Computed values

At the HSE06-D3(BJ)//r2SCAN+rVV10 level, the etch step (*O)3Ti(OH) + HF(g) → (*O)3TiF + H2O(g) (HF replacing OH; Ti in place of the reacting Si atom) on hydroxylated (101) face of α-cristobalite (SiO2) bearing 4.9 Q³ silanols per nm² (in-plane cell area of 1.63 nm²) (remark: r2SCAN+rVV10 missed its lab check on barriers; a higher saddle may lie on the way; the saddle covers only a later part of the step; the saddle covers only part of the step) shows a reverse barrier height measured from the adsorbed product state of 0.20 eV.
According to HSE06-D3(BJ)//r2SCAN+rVV10, the reaction CH3* + H* → CH4(g) (recombinative desorption) at two neighbouring rebonded atoms at a step's foot (Si-CH3 and Si-H) on rebonded SB-stepped Si(001)-2×1 surface (otherwise bare) (surface supercell of 4.73 nm²) (remark: r2SCAN+rVV10 missed its lab check on barriers; its electronic state is in doubt; other bonds change too; the steps were kept buckled, though a level form with spins is lower in some methods) has an activation energy of the reverse reaction starting from the adsorbed products of 1.09 eV.
According to r2SCAN+rVV10, a near-interface Si dangling bond with three C back-bonds at nitrided SiO2 on polar-face 4H-SiC (0.7 Å into the 4H-SiC from interface 1, the Si face, (0001), of 4H-SiC against nitrided SiO2, total charge 0, reaction: Si• + H2 → Si-H + H) (remark: one path at one site in one model; the end was held apart, and is no minimum; a doubtful saddle; no saddle lies above both ends; the same calculation in HSE06 missed its lab check) has an activation energy of the reverse reaction of 0.00 eV.